First-principles data

V$_{3}$Ti$_{2}$C$_{4}$ (space group C2/m, no. 12), pressurized to 4 GPa
functional: PET-OMAD-S (machine-learned potential)
lowest optical phonon at the zone centre (negative if imaginary): 210.0 cm⁻¹

PtLaAsO$_{6}$ (space group P312, no. 149), lattice fixed to that of LaPtSbO$_{6}$
functional: LDA
lowest optical phonon at the zone centre (negative if imaginary): 106.4 cm⁻¹
mean electronic relative permittivity: 5.277
long-wavelength refractive index (mean over directions): 2.297
birefringence (extraordinary less ordinary index): -0.327

La$_{2}$SrSe$_{2}$F$_{4}$ (space group I4/mmm, no. 139), lattice fixed to that of SrLa$_{2}$S$_{2}$F$_{4}$
functional: HSE06
lowest optical phonon at the zone centre (negative if imaginary): 70.67 cm⁻¹

ScGaAlN3 (space group I4mm)
functional: PBEsol
lowest optical phonon at the zone centre (negative if imaginary): 140.5 cm⁻¹

BSiSbN$_{4}$ (space group R3, no. 146)
functional: MACE-MPA-0 (machine-learned potential)
lowest optical phonon at the zone centre (negative if imaginary): 65.17 cm⁻¹

Ga$_{2}$VTa (space group Amm2, no. 38), +0.8% biaxial strain parallel to (001)
functional: HSE06
lowest optical phonon at the zone centre (negative if imaginary): 48.15 cm⁻¹

NaPS (space group P2$_{1}$/m, no. 11)
functional: LDA
lowest optical phonon at the zone centre (negative if imaginary): -122.0 cm⁻¹

Ga$_{5}$InP$_{3}$Sb$_{3}$ (space group P3m1, no. 156)
functional: PBEsol
lowest optical phonon at the zone centre (negative if imaginary): 26.08 cm⁻¹

Cu$_{3}$N (space group Pm$\bar{3}$m, no. 221)
functional: rev-vdW-DF2
lowest optical phonon at the zone centre (negative if imaginary): 105.7 cm⁻¹

AuSb (space group Cmcm)
functional: LDA
lowest optical phonon at the zone centre (negative if imaginary): 61.58 cm⁻¹

C$_{2}$N$_{2}$ (space group Pbca, no. 61), pressurized to 1 GPa
functional: HSE06+D3
lowest optical phonon at the zone centre (negative if imaginary): 48.38 cm⁻¹

GaInS$_{2}$ (space group P3m1, no. 156)
functional: rVV10
lowest optical phonon at the zone centre (negative if imaginary): 22.26 cm⁻¹

Cd$_{4}$Hg$_{2}$SeTe$_{5}$ (space group P3m1, no. 156)
functional: r2SCAN
lowest optical phonon at the zone centre (negative if imaginary): 15.43 cm⁻¹
mean lattice thermal conductivity at 300 K: 1.339 W/(m K)
mean lattice thermal conductivity at 300 K with a single isotope of each element: 1.347 W/(m K)

HgCd$_{4}$Se$_{5}$ (space group R3m, no. 160), pressurized to 4 GPa
functional: Stillinger-Weber (force field)
lowest optical phonon at the zone centre (negative if imaginary): 35.76 cm⁻¹

AlZr$_{6}$C (space group R$\bar{3}$, no. 148)
functional: MACE-MPA-0 (machine-learned potential)
lowest optical phonon at the zone centre (negative if imaginary): 63.95 cm⁻¹

RhMgKH$_{6}$ (space group F$\bar{4}$3m, no. 216)
functional: r2SCAN
lowest optical phonon at the zone centre (negative if imaginary): -89.50 cm⁻¹
mean electronic relative permittivity: 4.005
long-wavelength refractive index (mean over directions): 2.001
birefringence (extraordinary less ordinary index): 0.000